First-principles data

1. amorphous indium gallium oxide with an atomic In:Ga ratio of 1:1, O atom (bonded to 1 In and 2 Ga; 3.35 Å from the defect) at an O vacancy (charge +2; the missing O was bonded to 1 In and 2 Ga; nearest metals Ga at 1.7 Å, Ga at 1.8 Å, In at 2.1 Å, Ga at 2.9 Å and Ga at 3.2 Å): r²SCAN (remark: not checked against measurements; a learned potential made the glass; includes a lasting rearrangement of the glass; without the cell's charged background, about 0.2 eV higher per unit of positive charge; with the core hole its sign may differ) ΔEB(O 1s, initial state) with respect to the pristine-film O average 0.30 eV, ΔEB(O 1s, initial state) with respect to the same site in the defect-free cell 0.21 eV
2. the reaction Mo(CH2CHCH2)Cp(CO)2* → Mo(cyclo[CCHCHCHCH])(CH2CHCH2)(CO)2* + H* on Mo(321) precovered with 6.6 CO per nm², 1.67 nm² cell: harmonic transition-state theory on RPBE//rev-vdW-DF2 (remark: the barrier may be far too high, as the path may not begin at the reactant's lowest pose; the barrier may be too low, as DFT didn't follow the whole path; any barrier to entering the layer is left out; may be too fast, as any rise to the separated fragments isn't counted) log10 of the reactive sticking coefficient at 300 °C, neglecting site blocking by the layer -13.8
3. Si-Ge bond breaking by OH⁻(aq) in SiGe modeled as a SiF3-Ge(GeH3)3 cluster, with 3 extra explicit water molecules and 1 M etchant, via an associative route: PBE0-D3(BJ)/SMD//B3LYP-D4 (remark: this method missed its lab check; rough, as its top isn't a saddle; ωB97M-V's barriers for Ge and SiGe are far above those from measured etch rates) ΔG‡(25 °C, largest rise from reactants or any earlier minimum) 41.0 kJ/mol, log10 of the per-bond transition state theory rate in s⁻¹ at 25 °C in 1 M etchant 5.6
4. wurtzite AlN, Be-Y pair (Be(Al)–Y(Al)), charge 0, spin 1/2, about C1 symmetry, nucleus: Al with 4 N at 1.84 to 1.94 Å, 1.94 Å from the atom with the most spin: DD-PBE0 on HSE06 geometries (remark: the isotropic part lacks core polarization) isotropic component of the aluminum-27 hyperfine interaction -19.1 MHz, ²⁷Al anisotropic hyperfine constant b (A∥ = a + 2b) 0.75 MHz
5. amorphous-phase HfO2, θ(F) = 6.7 nm⁻², etch step *HfF4 + HF(g) → *HfF4-F + H (on 1 O), where F is shared with Hf (HF splitting its H-F bond), Hf site with initial d(Hf–O) = 1.96, 2.03, 2.03 Å and d(Hf–F) = 2.16, 2.18, 2.25, 2.43 Å, 1.19 nm² supercell: ωB97M-V//r2SCAN+rVV10 (remark: not checked against measurements; one patch of a glass that a learned potential made; one site of one small amorphous model; other bonds change too; the product isn't quite the equation's; the surface is metastable, as it has a lower form) reaction energy ΔEr from the isolated reactants to the product -0.96 eV
6. amorphous SiO2 with a surface OH density of 4.1 nm⁻², band of the Si-O stretch of O bonded to Hf and Si (mixed with the motion of the slab's own bonds; one mode per cell) at the reacting site after the step O-H* + HfCl4 → O-HfCl3* + HCl, in-plane cell area of 1.5 nm²: r2SCAN+rVV10 (remark: not checked against measurements; one small patch, and a learned potential made the glass; the product may have lower forms) IR intensity per cell with the field normal to the surface 330 km/mol
7. α-Al2O3 in No. 167, Hg-for-Al substitution, total magnetic moment 2 μB for q = +1 and 1 μB for q = 0: DD-r2SCAN (remark: such values missed their lab check) Eem^vert (e⁻ capture, initial q = +1) 6.55 eV, vertical optical ionization energy, electron to the conduction band, initial charge state 0 8.76 eV, vertical photoluminescence energy for hole capture at charge 0 1.39 eV, vertical photoionisation energy for hole release from charge state +1 3.60 eV
8. zinc blende GaAs, Ta-for-Ga substitution, total magnetic moment 0 μB for q = +2 and 1 μB for q = +1: r²SCAN (remark: such values missed their lab check) emission bandwidth at 0 K for electron capture by a center of charge +2 0.11 eV
9. the aqueous oxidation of the Si-H bond of Si(OSiH3)3-H (a cluster model of silicon's native oxide) by Br2, 3 further explicit waters, etchant at 1 mol/L, one-step oxidation: ωB97M-V/C-PCM//B3LYP-D4 (remark: this method missed its lab check) Gibbs free energy of association of the separated reactants into the reactant complex at 25 °C 37.9 kJ/mol, Gibbs energy of the transition state relative to the separated reactants (Si-O forms, H-Br forms, Si-H breaks and Br-Br breaks, 25 °C) 67.1 kJ/mol, ΔG of the product complex vs. separated reactants (25 °C) -223.9 kJ/mol
10. the reaction Sc(N(CH3)2)3* → Sc(CH3NCH2)(N(CH3)2)2* + H* on Al/Sc-terminated Al3Sc(111) precovered with 15.3 Al per nm², 2.03 nm² cell: harmonic transition-state theory on RPBE//rev-vdW-DF2 (remark: the barrier may be far too high, as the path may not begin at the reactant's lowest pose; the surface itself rearranges; only an estimate, as no saddle converged; may be too fast, as any rise to the separated fragments isn't counted) log10 of the reactive sticking coefficient at 300 °C 0.0
11. Al(N(CH3)2)2I adsorbed on Al/Cu-terminated η2-CuAl(001) (axes b < c < a): rev-vdW-DF2 (remark: this method missed its lab check) E_ads (negative if bound) -3.26 eV, ΔEf (vs. Al(s), CH4(g), NH3(g), HI(g), H2(g)) -0.96 eV
12. amorphous InGaZnO4, reaction Zn-O + NH3 → Zn-NH2 + H-O of one molecule with one Zn-O bond, at one 1.97 Å bond picked as typical, with the attacked Zn bonded to 5 O, and the leaving O to 1 Zn and 3 In at angles of 92°, 115° and 139° to the bond: transition-state theory on r2SCAN+rVV10 (remark: not checked against measurements; a learned potential made the glass; other bonds change too; includes the molecule's move from another atom, where it may react more easily; the attacked bond doesn't fully break; no tunnelling or back reaction) log10 of the pre-exponential factor in s⁻¹ at 25 °C, including the zero-point contribution 13.6, log10 of the pre-exponential factor in s⁻¹ at 400 °C, including the zero-point contribution 13.4, log10 of the pre-exponential factor in s⁻¹ at 900 °C, including the zero-point contribution 13.3
13. Ag solute at the Σ9 (114)[1-10] STGB in fcc Rh, substituted for Rh, areal solute concentration 0.82 atoms/nm²: LAK + Landauer transport (remark: the same calculation in r2SCAN missed its lab check on pure metals' clean boundaries; may not be converged) solute-induced increase in specific grain boundary resistance 0.042 fΩ m², area-normalized resistance 0.441 fΩ m², ⟨R⟩, average electron reflection probability 51.3 %, Landauer conductance per unit area 1.164 ×10¹⁵ S/m²
14. 4H-SiC, S-N pair (S(C)–N(i)), hexagonal C site, spin moment 1 μB in charge state 0 and 0 μB in charge state -1, metastable in charge state 0: HISS + one-dimensional multiphonon theory with HSE06 coupling (remark: one charge is never the lowest (negative U); such values missed their lab check badly, and real capture can be far faster) direct nonradiative multiphonon electron capture cross section at room temperature, initial charge state 0 3e-19 cm²
15. bare Ta(110), ordered monolayer of the sulfonic acid C8H18O3S (R-SO3H → RSO3* + ½ H2, R = octyl), 4.35 molecules per nm², 1 per cell: rev-vdW-DF2 tail gauche bond count 0 per cell, mean molecule–substrate bond count 3 per molecule, average length of the bonds between the molecule's oxygen and surface tantalum 2.27 Å
16. ZnTe (F-43m) with I on 3.12% of the Te sites (5.6×10²⁰ cm⁻³), periodic array of neutral dopants, at the undoped r2SCAN+rVV10 lattice, no spin-orbit coupling: TASK on r2SCAN geometries (remark: not checked against measurements) number of free electrons per dopant atom 1
17. Ru in P63/mmc, Cu-O pair (Cu on Ru's site and interstitial O), 96-site supercell: r²SCAN (remark: not checked against measurements; the interaction reaches far, so further shells and periodic images may matter) maximum binding energy among the configurations examined (attraction positive) 0.525 eV
18. amorphous Ga-Zn oxide (Ga:Zn = 5:1), O atom (bonded to 3 Ga at 1.83 to 2.00 Å), defect-free, quenched sample 4: r²SCAN (remark: such values missed their lab check; a learned potential made the glass; the sign means little, as η is near 1) electric quadrupole coupling constant C_Q of the O-17 nucleus 4.33 MHz, electric field gradient asymmetry parameter 0.95
19. Cl_S-doped wurtzite CdS (P63mc, 6.25% of S sites, 1.2×10²¹ cm⁻³), ordered neutral dopants, r2SCAN+rVV10 lattice parameters of the pristine host, spin-orbit coupling neglected: r²SCAN (remark: not checked against measurements) rms electron–impurity matrix element times supercell volume at momentum transfer 0.47 Å⁻¹, 0.85 eV from the band edge 62 eV Å³
20. yttrium-doped rocksalt ZnO, dopant site fraction 4.17%, compensating cation-vacancy site fraction 2.08%, zero pressure, one Zn45Y2O48 SQS: HSE06 on r2SCAN+rVV10 geometries (remark: not checked against measurements) VBO vs. wurtzite phase, anion-site alignment 0.07 eV, E_CBM − E_CBM(wurtzite), aligned at the anions 0.27 eV
21. ferroelectric Pca2_1 Hf0.5Zr0.5O2(001) film sandwiched between Ti-terminated TiN(111) electrodes under short-circuit conditions, 8 cation planes thick, ordered alloy, rock-salt TiN strained to fit the film, abrupt single-domain model, polarization counted from cubic fluorite, with Ru in place of the metal of the electrode's first plane at its top interface: LDA on r2SCAN+rVV10 geometries (remark: not checked against measurements) ΦBn(P↑) − ΦBn(P↓), averaged over both interfaces 0.93 eV, energy asymmetry between the polar states, E(Pup) − E(P_down) -1.12 J/m2
22. Hf(NH2)Br2 adsorbed on Hf/N-terminated HfN(100): rev-vdW-DF2 (remark: this method missed its lab check) E_f (vs. Hf(s), HBr(g), NH3(g), H2(g)) -5.95 eV
23. wurtzite GaN, B-Li pair (B(Ga)–Li(Ga)), total magnetic moment 1 μB for q = -1 and 0 μB for q = -2: HSE (remark: such values missed their lab check) emission bandwidth at 0 K for electron capture by a center of charge -1 0.49 eV, spectral width of the emission at T = 0 K (h⁺ capture, initial q = -2) 0.37 eV
24. RuTi in Pm-3m, Hf on Ru's site, rich limits set by the pure elements or spontaneous vacancies, ignoring other compounds: r²SCAN (remark: not checked against measurements; may not be converged with the cell's size) Hf impurity formation energy in the Ru-rich limit, referenced to bulk Hf 3.06 eV, Hf impurity formation energy in the Ti-rich limit, referenced to bulk Hf 1.36 eV
25. vacancy-compensated Be-doped Pca2₁ ZrO2, Be on 3.12% of cation sites and vacancies on 1.56% of O sites, biaxially strained (-2%) (111) film, single Zr31BeO63 SQS, coherent polarization reversal through the tetragonal structure: HSE06 on r2SCAN+rVV10 geometries computed bandgap (at the transition state) 5.50 eV
26. amorphous gallium zinc oxide with an atomic Ga:Zn ratio of 1:5, Zn atom (bonded to 4 O; 3.24 Å from the defect) at an O vacancy holding one H (charge +1; as H on metal; the missing O was bonded to 1 Ga and 2 Zn; nearest metals Zn at 1.7 Å, Zn at 1.9 Å, Ga at 2.4 Å, Zn at 2.8 Å and Zn at 2.8 Å): LAK on r2SCAN geometries (remark: such values missed their lab check; a learned potential made the glass) C_Q(⁶⁷Zn) -15.1 MHz
27. β-Si3N4(0001) with NH2 and NH coverages of 6.0 and 6.0 nm⁻², band of the Si-N stretch of NH2 bonded to Hf and Si (the lower in wavenumber of 2 such; 2 modes per cell) at the reacting site before the step N-HfCl2(NH2)* + NH3 → N-HfCl(NH2)2* + HCl (earlier: HfCl4 binds at N-H and loses Cl as HCl, then NH3 replaces the grafted group's Cl with NH2, releasing HCl), in-plane cell area of 1.5 nm²: r2SCAN+rVV10 (remark: such values missed their lab check in r2SCAN+rVV10; less sure, as it couples to atoms that were held) intensity-weighted average harmonic wavenumber 772 cm^-1, harmonic wavenumber after deuteration (H → D) 741 cm^-1
28. TiO2(101) (anatase, clean surface), C atom (in C3H7O; bonded to 3 H and C; one of 2 alike) of the adsorbed product of the step Ti(OiPr)4 → Ti(OiPr)3* + OiPr*, adsorbed at a surface density of 0.86 × 10¹⁴ per cm²: r2SCAN ΔSCF on r2SCAN+rVV10 geometries (remark: not checked against measurements; the product may have lower forms) core-level C 1s binding-energy shift (relative to C bonded to 3 H and C in gaseous Ti(OiPr)4) 0.04 eV, initial-state part of the C 1s shift (relative to C bonded to 3 H and C in gaseous Ti(OiPr)4) 1.21 eV, final-state (screening) part of the C 1s shift (relative to C bonded to 3 H and C in gaseous Ti(OiPr)4) -1.17 eV
29. amorphous TeO2, reaction Te-O + NH3 → Te-NH2 + H-O of one molecule with one Te-O bond, at one 1.95 Å bond picked for a low transition state, with the attacked Te bonded to 4 O, and the leaving O to 2 Te at an angle of 134° to the bond: PBE0-D3(BJ) on r2SCAN+rVV10 geometries (remark: a learned potential made the glass; leaves out any barrier to the bond's final parting) computed Eg (Γ point, TS) 4.55 eV
30. HfZrO4 in Pc, Si on Hf's site next to a vacancy of O, on the O site with 2 Hf + 1 Zr neighbours at a mean 2.11 Å, net spin 0 μB at charge 0 and 1 μB at charge -1, in a metastable form at charge 0: HSE (remark: such energies were too low in their lab check) vertical optical ionization energy, electron to the conduction band, initial charge state -1 2.03 eV
31. monoanion [TaO(C2H4NO2)2(OH)2]⁻ in water solution, pentagonal bipyramidal, singlet, ligand bound by 2 amine N and 2 carboxyl O; ligand, in any protonation state: glycinate: ωB97M-V/SMD//B3LYP-D4 with no outer waters smallest Wiberg bond index for carboxy O atoms bound to Ta 0.44, WBI_max for Ta–O(carboxyl) 0.46, Wiberg bond index (WBI) for Ta–N(amine) 0.40, Ta–oxo Wiberg bond index 1.58, smallest Wiberg bond order among the Ta–OH bonds 0.53, maximum Ta–OH Wiberg bond index 0.73
32. cubic RhAl in No. 221, one S atom captured by the Rh monovacancy, S coordinated by 8 Al and 5 Rh: r²SCAN S Bader charge -1.59 e, V_Bader(S) 18.9 Å^3